Calculated properties

formula & theory & remark & result \\
\hline
a-La₂Si₂O₇/InAlAs₂ insulator-semiconductor interface & dielectric-dependent PBE0 & a learned potential made the glass; this method failed its lab check & calculated insulator gap 6.751 eV \\
F-43m ZnS(110) on F-43m InAs(110) & r2SCAN+rVV10 with HSE06 band edges & - & valence offset (film less substrate) -1.43 eV; conduction offset (film less substrate) 1.69 eV \\
ML molybdenum diselenide in contact with hafnium(0001) & r2SCAN+rVV10 & - & unrelaxed work of separation 1.655 J/m²; spacing 2.434 Å; work function of the contact 4.572 eV; change of vacuum level on adding the sheet -0.055 eV \\
crystalline MoPt/a-Al₂O₃ interface, with 7 O/nm² at the interface & DFT (r2SCAN) & a learned potential made the glass; this method failed its lab check & effective work function 5.960 eV \\
crystalline Hf₃ZrN₄/a-ZrO₂ interface, with 2 O/nm² at the interface & r2SCAN with HSE06 band edges & a learned potential made the glass; doubtful & hole barrier 4.119 eV \\
molybdenum(110)/lanthanum scandate (100) interface & r2SCAN+rVV10 with HSE06 band edges & - & electron barrier 1.61 eV \\
lanthanum nitride (100)/calcium monophosphide (101̄0) & r2SCAN+rVV10 with HSE06 band edges & - & valence offset (film less substrate) -0.80 eV; conduction offset (film less substrate) -1.18 eV \\
VSi2 on Si(110), with segregated Ge & r2SCAN with HSE06 band edges & this method failed its lab check & electron barrier 0.65 eV; hole barrier 0.47 eV \\